First-principles data

compound & system & functional & result \\
\hline
gaseous Rh(CO)2 & - & ωB97X-D3(BJ) & permanent electric dipole moment (μ) 0.02 D \\
gaseous CH2C(O)OH & - & ωB97X-D3(BJ) & permanent electric dipole moment (μ) 1.79 D \\
gaseous SbH2 & - & PBE0-D3(BJ) & molecular dipole 0.24 D; HOMO level -6.38 eV; theoretical E_gap (HOMO-LUMO) 3.27 eV; zero-point energy (ZPE) 28.4 kJ/mol; standard entropy S° at 298 K 235 J/(mol K); harmonic frequency of the mode with the highest IR intensity 1955 1/cm \\
gaseous TeCl(OEt) & name: chloro(ethoxo)tellurium & ωB97M-V without VV10//ωB97X-D3(BJ) & magnitude of the dipole moment 1.97 D \\